{"compound": "SiHF₃ adsorbed on the (111) facet of CoSi₂ with Si as the terminating layer", "method": "rev-vdW-DF2", "longest F–Si bond in the adsorbed species [Å]": 1.59, "d(Si–H) in the adsorbate [Å]": 1.47}
{"compound": "amorphous In-Ga-Zn-O (In:Ga:Zn = 4:1:1)", "system": "O atom (neighbours In at 2.10 Å (which has 5 O), Zn at 2.15 Å (4 O), In at 2.15 Å (5 O), In at 2.19 Å (6 O); 2.65 Å from the defect) at an O vacancy holding one H (charge +1; as H on metal; the missing O was bonded to 3 In and 1 Ga; nearest metals In at 2.2 Å, In at 2.3 Å, Zn at 2.8 Å, In at 2.8 Å and Ga at 3.3 Å)", "method": "r²SCAN ΔSCF", "remark": "not checked against measurements; a learned potential made the glass; without the cell's charged background, about 0.2 eV higher per unit of positive charge", "O 1s XPS binding energy shift vs. the mean over O atoms in the defect-free film [eV]": -0.09}